Calculated properties

formula; space group; functional; average electron effective mass [m0]
CsCd4P3; P4/mmm; r2SCAN+rVV10; 0.28